| crystal | theory | remark | result |
|---|---|---|---|
| ErNiSb(110) [F4̄3m]/CuInS₂(110) [I4̄2d] stack | r²SCAN+rVV10 with HSE06 band edges | 4f levels left out | valence band offset (ErNiSb relative to CuInS₂) 0.739 eV; conduction band offset (ErNiSb relative to CuInS₂) -0.0517 eV |
| CuInO₂(011̄2) [R3̄m]/CdBr₂(0001) [P6₃mc] [4H polytype] stack | r²SCAN+rVV10 with HSE06 band edges | - | valence band offset (CuInO₂ relative to CdBr₂) 2.63 eV; conduction band offset (CuInO₂ relative to CdBr₂) 0.429 eV |
| BaZrO₃(100) [Pm3̄m]/Ba₃MgNb₂O₉(011̄1) [P3̄m1] stack | r²SCAN+rVV10 with HSE06 band edges | - | valence band offset (BaZrO₃ relative to Ba₃MgNb₂O₉) 0.248 eV; conduction band offset (BaZrO₃ relative to Ba₃MgNb₂O₉) 0.669 eV |
| SrTe(100) [Fm3̄m]/SnO₂(100) [P4₂/mnm] stack | r²SCAN+rVV10 with HSE06 band edges | - | valence band offset (SrTe relative to SnO₂) 2.56 eV; conduction band offset (SrTe relative to SnO₂) 1.91 eV |
| GeSe(100) [Pnma]/CaAl₄O₇(100) [C2/c] stack | r²SCAN+rVV10 with HSE06 band edges | - | valence band offset (GeSe relative to CaAl₄O₇) 3.68 eV; conduction band offset (GeSe relative to CaAl₄O₇) -0.869 eV |
| Fm-3m CaSe(100) on Fd-3m Si(110), fit 2 | r²SCAN+rVV10 with HSE06 band edges | - | valence band offset (CaSe relative to Si) -1.46 eV; conduction band offset (CaSe relative to Si) 0.270 eV |
| Ca₃BiN(110) [Pm3̄m]/GaAs(110) [F4̄3m] stack | r²SCAN+rVV10 with HSE06 band edges | - | valence band offset (Ca₃BiN relative to GaAs) 1.40 eV; conduction band offset (Ca₃BiN relative to GaAs) 0.806 eV |
| MgF₂(110) [P4₂/mnm]/LiBr(110) [Fm3̄m] stack | r²SCAN+rVV10 with HSE06 band edges | - | valence band offset (MgF₂ relative to LiBr) -3.43 eV; conduction band offset (MgF₂ relative to LiBr) 0.0674 eV |
| HfO₂(001) [Pbca]/Al₂O₃(011̄2) [R3̄c] stack | r²SCAN+rVV10 with HSE06 band edges | - | valence band offset (HfO₂ relative to Al₂O₃) 0.210 eV; conduction band offset (HfO₂ relative to Al₂O₃) -1.98 eV |
| ErAuSn(110) [F4̄3m]/SiO₂(011̄1) [P3₂21] stack | r²SCAN+rVV10 with HSE06 band edges | 4f levels left out | valence band offset (ErAuSn relative to SiO₂) 5.16 eV; conduction band offset (ErAuSn relative to SiO₂) -2.67 eV |
| BaNiO₃(101̄0) [P6₃/mmc]/GeO₂(101̄0) [P3₁21] stack | r²SCAN+rVV10 with HSE06 band edges | - | valence band offset (BaNiO₃ relative to GeO₂) 0.675 eV; conduction band offset (BaNiO₃ relative to GeO₂) -1.56 eV |
| Ga₂O₃(011̄2) [R3̄c]/AlPO₄(101̄0) [P3₁21] stack, lattice match 2 | r²SCAN+rVV10 with HSE06 band edges | - | valence band offset (Ga₂O₃ relative to AlPO₄) 3.24 eV; conduction band offset (Ga₂O₃ relative to AlPO₄) 0.0303 eV |
| Pnma YScO3(001) on Cmce BaB2Se6(001) | r²SCAN+rVV10 with HSE06 band edges | - | valence band offset (YScO₃ relative to BaB₂Se₆) -1.67 eV; conduction band offset (YScO₃ relative to BaB₂Se₆) 2.04 eV |
| Bi₂Se₃O₁₀(110) [C2/c]/SiGe(110) [F4̄3m] stack | r²SCAN+rVV10 with HSE06 band edges | - | valence band offset (Bi₂Se₃O₁₀ relative to SiGe) -3.11 eV; conduction band offset (Bi₂Se₃O₁₀ relative to SiGe) 0.573 eV |
| CsAgO(110) [I4/m]/PbTiO₃(110) [Pm3̄m] stack | r²SCAN+rVV10 with HSE06 band edges | - | valence band offset (CsAgO relative to PbTiO₃) 0.522 eV; conduction band offset (CsAgO relative to PbTiO₃) 0.548 eV |
| AgGaS₂(101) [I4̄2d]/BaTiO₃(110) [P4mm] stack, lattice match 2 | r²SCAN+rVV10 with HSE06 band edges | - | valence band offset (AgGaS₂ relative to BaTiO₃) 1.36 eV; conduction band offset (AgGaS₂ relative to BaTiO₃) 0.345 eV |